First-principles data

r²SCAN predicts that NbGaO4 (Pnc2) has a max. EO coefficient rij of 5.25 pm/V, a (n³r)_max of 55.2 pm/V and a maximum electro-optic figure of merit n³r/ε (ε along the field) of 2.92 pm/V. r2SCAN+U gives Cr2P3O11 (C2/c) (T/K = 600) a third-order anharmonic force in classically sampled thermal configurations as a percent of the harmonic force of 20, a four-phonon scattering as a percentage of all scattering of heat-carrying phonons of 25 and a percentage contribution of tunneling to thermal conductivity of 24. r²SCAN gives Mo5B2P (I4/mcm) a Drude plasma energy of 5.0 eV, a Fermi-surface rms of the electron group velocity of 0.45 ×10⁶ m/s, a ħω_ln of 18 meV, an α²F(ω)/ω-weighted RMS phonon energy of 24 meV, a λ⟨ω²⟩ of 630 meV² and a phonon energy ħω where cumulative λ(ω) reaches λ/2 of 19 meV. HSE06+SOC gives Sr2C3 (Fdd2) a S (undoped, τ ∝ 1/DOS, 900 K) of 116 μV/K. r²SCAN predicts that AgBF4 (Pnma) has a theoretical Eg^dir of 3.70 eV. r²SCAN gives AlZnLa3S7 (P63) (T/K = 600) a κ_lat of 1.0 W/(m·K), a κL (isotopically pure) of 1.0 W/(m·K), a lattice thermal conductivity κL for 100 nm grains of 0.84 W/(m·K), a thermal diffusivity due to phonons of 0.58 mm²/s, an isochoric heat capacity per unit volume of 1.73 MJ/(m³ K) and an anharmonic phonon line width in % of frequency (heat-capacity-weighted average) of 4.0. r²SCAN predicts that Ca5Si2N6 (C2/c) (at 300 K) has a frequency at which the normalised accumulated lattice thermal conductivity for 100 nm crystallites reaches 50% of 127 cm⁻¹ and a frequency at which the normalised accumulated lattice thermal conductivity for 100 nm crystallites reaches 90% of 411 cm⁻¹. r2SCAN+rVV10 predicts that YLaTe3 (Cmcm) has a mean La on-site force constant of 85 N/m, a mean Y on-site force constant of 105 N/m and a mean Te on-site force constant of 81 N/m. r²SCAN predicts that BaZr(AsO4)2 (P-3) (remark: has imaginary modes) has a min. phonon freq. (imag. as negative) of -27 cm⁻¹ and a maximum phonon frequency of 975 cm⁻¹. r2SCAN+rVV10 predicts that Sn2Zn2As3P (C2) (T/K = 600) has a frequency at which the normalised accumulated lattice thermal conductivity for 100 nm crystallites reaches 50% of 53 cm⁻¹ and a frequency at which the normalised accumulated lattice thermal conductivity for 100 nm crystallites reaches 90% of 115 cm⁻¹. HSE06+SOC predicts that electrons in MgCa3O4 (Cmmm) has a thermopower at 300 K for a doping level of 1e+18 cm⁻³ of -462 μV/K, a thermopower at 300 K for a doping level of 1e+19 cm⁻³ of -271 μV/K, a thermopower at 300 K for a doping level of 1e+20 cm⁻³ of -121 μV/K and a thermopower at 300 K for a doping level of 1e+21 cm⁻³ of -45 μV/K. r²SCAN predicts that Gd3CuSnS7 (P63) has a specific isochoric heat capacity cv at T = 298 K of 0.313 kJ/(kg K).